DFT results

We ran r2SCAN meta-GGA on CaCuO₂ (#123) (for T = 600 K) and found that its median mean free path of heat-carrying phonons is 3.9 nm, its κ-weighted median phonon speed is 4.0 km/s and its median lifetime of the phonons responsible for heat conduction is 1.1 ps. When strontium metavanadate (#62) (for T = 300 K) is calculated with r2SCAN meta-GGA, the median mean free path of heat-carrying phonons is 12 nm, the κ-weighted median phonon speed is 2.7 km/s and the median lifetime of the phonons responsible for heat conduction is 4.7 ps.